Q: What does rev-vdW-DF2 give for SeF₆ (Im3̄m, No. 229) (at a pressure of 6 GPa)?
A: The effective mass of electrons is 0.67 m_e.

Q: What does rVV10 give for C7H5I2NO2 (P-1) (remark: doubtful)?
A: The effective mass of electrons is 6.38 m_e.

Q: What does rVV10 give for CF₃I (Cmce, No. 64) (at a pressure of 1 GPa) (remark: doubtful: the result may have an error that comes from the set-up or the analysis)?
A: The effective mass of electrons is 7.29 m_e.

Q: What does GGA-PBEsol give for MgGaF5 (C2/c) (-1.2% biaxial strain in the (100) plane)?
A: The effective mass of electrons is 0.55 m_e.

Task: estimate the r²SCAN result for NaF5 (I41/amd).
Answer: effective mass of electrons 0.47 m_e

Task: estimate the rev-vdW-DF2 result for Bi₄S₃Te₃ (Cm, No. 8) ((0001)-plane biaxial strain: -1.5%) (remark: doubtful: it relaxed to a cell whose proportions differ from the given one's by over 8%).
Answer: effective mass of electrons 0.18 m_e

Task: estimate the LDA result for C₅H₁₁NO₂ (P2₁/c, No. 14) (at a pressure of 4 GPa) (remark: doubtful).
Answer: effective mass of electrons 3.28 m_e

Task: estimate the HSE06+D3 result for C₂₆H₃₄N₄ (P1̄, No. 2) (at a pressure of 1 GPa).
Answer: effective mass of electrons 2.03 m_e

Task: estimate the r²SCAN result for RbBe₄As₃ (P4/mmm, No. 123) (fixed CsBe₄As₃ cell).
Answer: effective mass of electrons 0.39 m_e

Q: What does r²SCAN give for Y₄N₂STeSe (P1̄, No. 2) (P1̄-type order, 80% pairs of dissimilar atoms)?
A: The effective mass of electrons is 0.70 m_e.

Q: What does SCAN give for W₂MoSe₄Te₂ (P3m1, No. 156) (remark: doubtful)?
A: The effective mass of electrons is 0.48 m_e.

Q: What does GLLB-SC give for AlAsO4 (C2221) (-3% biaxial strain in the (001) plane, other dimensions held)?
A: The effective mass of electrons is 0.62 m_e.